{"formula": "LuGa3O6", "sg": "Cm", "xc": "revPBE", "remark": "doubtful", "hole mass (harmonic mean over directions) [m_e]": 1.666}
{"formula": "YTeI", "case": "nanosheet, in the unit cell of BiTeI", "xc": "PW91", "hole mass (harmonic mean over directions) [m_e]": 0.614}
{"formula": "YScGaN3", "sg": "Imm2", "xc": "BLYP", "hole mass (harmonic mean over directions) [m_e]": 0.599}
{"formula": "α-quartz SiO2", "sg": "P3_121", "case": "under biaxial strain of -0.5% in the (0001) plane", "xc": "PBE+D3(BJ)", "remark": "doubtful", "hole mass (harmonic mean over directions) [m_e]": 3.272}
{"formula": "ZrSSe", "case": "sheet", "xc": "GFN1-xTB (tight binding)", "hole mass (harmonic mean over directions) [m_e]": 0.484}
{"formula": "NaNbO3", "sg": "Amm2", "case": "ε_[010] = -3%, uniaxial", "xc": "GGA-PBE", "remark": "doubtful", "hole mass (harmonic mean over directions) [m_e]": 1.603}
{"formula": "AgAu3O2", "sg": "R-3m", "xc": "PBE+D3(BJ)", "hole mass (harmonic mean over directions) [m_e]": 0.309}
{"formula": "SnPtS4", "sg": "P3m1", "case": "under biaxial strain of -0.8% in the (0001) plane", "xc": "WC", "remark": "doubtful", "hole mass (harmonic mean over directions) [m_e]": 1.385}
{"formula": "cubic BaTiO3", "sg": "Pm-3m", "case": "+1% uniaxial strain along [110]", "xc": "vdW-DF-cx", "hole mass (harmonic mean over directions) [m_e]": 1.113, "energy relative to the unstrained cell [meV/atom]": 1.158, "uniaxial stress, positive in tension [GPa]": 2.953}
{"formula": "Sr2CaF6", "sg": "Immm", "xc": "PBE+D4", "remark": "doubtful", "hole mass (harmonic mean over directions) [m_e]": 2.381}
{"formula": "SrCaSn2O6", "sg": "Fm-3m", "case": "at 7.5 GPa", "xc": "r²SCAN", "remark": "doubtful", "hole mass (harmonic mean over directions) [m_e]": 1.000}
{"formula": "Ti3N2O3", "sg": "Cmc21", "xc": "GGA-PBEsol", "hole mass (harmonic mean over directions) [m_e]": 1.391}
{"formula": "KMgSb", "sg": "P4/nmm", "xc": "GGA-PBEsol", "remark": "doubtful", "hole mass (harmonic mean over directions) [m_e]": 0.526}
{"formula": "In3BN4", "sg": "Cmc2_1", "xc": "PBE+D3(BJ)", "remark": "doubtful: the gap is so narrow that the bands may be inverted", "hole mass (harmonic mean over directions) [m_e]": 1.189}
{"formula": "CaZnBiF", "sg": "P4/nmm", "xc": "r²SCAN", "hole mass (harmonic mean over directions) [m_e]": 0.320}
{"formula": "Mg3ZnSe4", "sg": "P3m1", "xc": "r²SCAN", "hole mass (harmonic mean over directions) [m_e]": 0.502}
{"formula": "CrPS4", "sg": "C2/m", "case": "under biaxial strain of -0.75% in the (001) plane", "xc": "rev-vdW-DF2", "remark": "doubtful", "hole mass (harmonic mean over directions) [m_e]": 1.126}
{"formula": "PbSnSSe", "sg": "R3m", "xc": "WC", "hole mass (harmonic mean over directions) [m_e]": 0.501}
{"formula": "Y2GaInN4", "sg": "I-4m2", "case": "in the unit cell of Y2ScInN4", "xc": "GGA-PBE", "hole mass (harmonic mean over directions) [m_e]": 0.407}
{"formula": "cubic LaAlO3", "sg": "Pm-3m", "case": "-0.8% biaxial strain in the (001) plane", "xc": "GGA-PBE", "remark": "doubtful", "hole mass (harmonic mean over directions) [m_e]": 0.919}
{"formula": "LuGaAl2O6", "sg": "R3", "xc": "r²SCAN", "hole mass (harmonic mean over directions) [m_e]": 1.846}
{"formula": "ilmenite-type LiNbO3", "xc": "GGA-PBE", "hole mass (harmonic mean over directions) [m_e]": 1.824}
{"formula": "SrZnO2", "sg": "Pnma", "xc": "r²SCAN", "hole mass (harmonic mean over directions) [m_e]": 1.664}
{"formula": "In2GaAlO6", "sg": "Cm", "case": "ε_[010] = +0.75%, uniaxial", "xc": "DFT-LDA", "remark": "doubtful", "hole mass (harmonic mean over directions) [m_e]": 2.034}
{"formula": "Na2GeO3", "sg": "Cmc21", "case": "at 5 GPa", "xc": "r²SCAN", "hole mass (harmonic mean over directions) [m_e]": 3.234}
{"formula": "BaSrZrTiO6", "sg": "Pmm2", "xc": "TASK", "remark": "doubtful", "hole mass (harmonic mean over directions) [m_e]": 1.389}
{"formula": "Hg2ZnSe3", "sg": "C2", "xc": "PBE+D3(BJ)", "hole mass (harmonic mean over directions) [m_e]": 0.650}
{"formula": "Sc2SnHfO6", "sg": "R-3", "case": "at 3 GPa", "xc": "GGA-PBE", "hole mass (harmonic mean over directions) [m_e]": 1.611}
{"formula": "Sn3S5Se", "sg": "P3m1", "xc": "PBE+D3(BJ)", "hole mass (harmonic mean over directions) [m_e]": 0.554, "shear modulus (Hill average) [GPa]": 22.37, "Young's modulus (Hill average) [GPa]": 55.35, "elastic constant C11 [GPa]": 121.4, "elastic constant C12 [GPa]": 32.09}
{"formula": "AlB2N2P", "sg": "P3m1", "xc": "revPBE", "hole mass (harmonic mean over directions) [m_e]": 0.376}
{"formula": "2H-CuGaO2", "xc": "GGA-PBEsol", "remark": "doubtful", "hole mass (harmonic mean over directions) [m_e]": 3.416}
{"formula": "Pb4Zr2Sb2O13", "sg": "Imm2", "xc": "r²SCAN", "hole mass (harmonic mean over directions) [m_e]": 0.963}